Computed values

Task: estimate the r2SCAN result for Ba2LaOsO6 (space group Fm-3m).
Answer: electron effective mass m* 0.85 mₑ

Q: What does r2SCAN give for Sn6Au2PtNi (space group P2_1/c, monoclinic)?
A: The mean Bader charge on nickel atoms is -0.48 e, the mean Bader charge on platinum atoms is -1.12 e, the mean Bader charge on gold atoms is -0.85 e and the mean Bader charge on tin atoms is 0.55 e.